Calculated properties

We ran r²SCAN on Sb substituting for Sn in Ag6InSn [P-6m2] (1 in 6) and found that its mean density of states in a window of roughly ±0.4 eV centred on E_F is 0.278 states/eV per atom.
We ran r²SCAN on Au_Cu in Cu1 F3 Fr1 [I4/mcm, tetragonal] (1 of 6 replaced) and found that its substitution energy is 1.8 eV.
We ran WC on Ge1 Nb1 Sc1 [I4/mmm, tetragonal] and found that its mean density of states in a window of roughly ±0.2 eV centred on E_F is 1.065 states/eV per atom.
We ran HSE on the (100) surface of MgZn2S3 [Cmc21] (11.6 Å film) and found that its mean nearest-neighbour (NN) spacing is 2.319 Å, its vertical distance between the film's topmost and bottommost nuclei is 10.05 Å and its smallest interatomic separation is 2.247 Å.
We ran GGA-PBEsol on a (0 1 0)-oriented Cd1 Se3 Te2 Zn4 surface [Imm2, orthorhombic] (thickness t = 8.4 Å) and found that its calculated band gap is 1.2 eV.
When Va_Al× (next to 4 As) in Al2 As4 Ga3 P1 [P1, triclinic] (supercell of 30 atoms) is calculated with HSE (remark: doubtful: the moment doesn't fit the electron count, so bands are partly filled on this k-mesh), the calculated largest spacing between adjacent energy levels near the Fermi level is 1.396 eV, the calculated ε(lowest unoccupied) − ε(highest occupied) is 0.000 eV, the total spin magnetic moment of the cell is 0.750 Bohr magnetons and the maximum local spin moment is 0.161 Bohr magnetons.
When Fe_Ca (site 1 of 2) in calcium orthovanadate (Ca3V2O8) [C2/m, monoclinic] (1 of 12 replaced) is calculated with r²SCAN+rVV10 (remark: doubtful: it includes the strain energy of another functional's geometry), the substitution energy is 5.6 eV.
We ran GGA-PBEsol on Fe_Mo in A15 Mo3Ge (1 of 24 replaced) and found that its substitution energy is 0.8 eV.
When a (0 0 1)-oriented Co5 Cu1 Ti6 surface [Immm, orthorhombic] (thickness t = 12.5 Å) is calculated with GGA-PBEsol, the mean nearest-neighbour (NN) spacing is 2.459 Å, the vertical distance between the film's topmost and bottommost nuclei is 10.63 Å and the smallest interatomic separation is 2.353 Å.
When a (10-10)-oriented film of Au1 Bi1 (roughly 12 Å in thickness, outermost Bi sites occupied by Sn) is calculated with LDA, the mean density of states in a window of roughly ±0.2 eV centred on E_F is 0.362 states/eV per atom.
We ran GGA-PBEsol on Va_Pt× (site 1 of 5) in Cr1 Pt14 Rh1 [P4/mmm, tetragonal] (supercell of 32 atoms) and found that its mean density of states in a window of roughly ±0.4 eV centred on E_F is 1.387 states/eV per atom, its degree of spin polarisation around E_F is 13.25 % and its maximum local spin moment is 2.353 Bohr magnetons.
We ran r²SCAN on Bi1 Cu1 F2 S1 [Cmcm, orthorhombic] and found that its m_e* is 0.43 m_e.
When Ca1 Mg1 P4 Si2 [I-4, tetragonal] is calculated with PET-OMat-S (machine-learned potential), the mean atomic volume is 21 Å³/atom.
When Ba substituting for Sr in Sr2Pt4GaAl3 [C222] (1 in 6) is calculated with r²SCAN, the mean density of states in a window of roughly ±0.4 eV centred on E_F is 0.451 states/eV per atom.
When S2 Te2 Zr5 [C2/m, monoclinic] is calculated with r²SCAN, the mean atomic volume is 23 Å³/atom.
We ran PBEsol+D3(BJ) on a (11-20)-oriented Al1 As3 Ga1 In1 surface [P3m1, trigonal] (thickness t = 4.1 Å) and found that its E_vac − E_CBM is 3.5 eV.